First-principles data

* TbHo3S6 in P21/m, interstitial Tb: r2SCAN with HSE06 band edges (remark: further charges may be stable) non-4f unpaired-electron count for net charge +3 0.00, non-4f unpaired-electron count for net charge +2 1, non-4f unpaired-electron count for net charge +1 0.00